First-principles data

* the gas-phase dissociative electron attachment e⁻ + RuOBr → RuO + Br⁻: PBE0-D3(BJ)//ωB97X-D3(BJ) (remark: not checked against measurements; a ground state's spin is unsure) thermochemical threshold energy at 0 K -0.16 eV